Simulation summary

KInO2 (potassium indium oxide) (P6_3/mmc, No. 194), (11-20) plane strained biaxially by +2%; LDA; min. optical phonon freq. at Γ (imag. as negative) 52.56 cm⁻¹